First-principles data

When tetragonal Ag2AlGaTe4 (I-4, tetragonal) is calculated with PET-OMAD-S+D3(BJ) (machine-learned potential), the cell volume per atom is 29 Å³/atom.

We ran PBEsol on trigonal HfSn3O8 (P3m1, trigonal) and found that its cell volume per atom is 29 Å³/atom.

We ran PET-OMAD-S (machine-learned potential) on tetragonal KSn2Cl5 (I4/mcm, tetragonal) and found that its cell volume per atom is 26 Å³/atom.

We ran MACE-MPA-0 (machine-learned potential) on monoclinic TiGeSi (C2/c, monoclinic) and found that its cell volume per atom is 15 Å³/atom.

When orthorhombic ordered Hf0.5Ti0.5O2 (Pmn21, orthorhombic) is calculated with MACE-MPA-0 (machine-learned potential), the cell volume per atom is 19 Å³/atom.

We ran PET-OMat-S (machine-learned potential) on monoclinic ordered Sn0.125Si0.875 (Pm, monoclinic) and found that its cell volume per atom is 22 Å³/atom.

We ran MACE-MPA-0 (machine-learned potential) on monoclinic ordered Sn0.75Ge0.25O2 (C2/m, monoclinic) and found that its cell volume per atom is 12 Å³/atom.

We ran PBEsol on Ti3Co2PdGe3 (Amm2) and found that its cell volume per atom is 14 Å³/atom.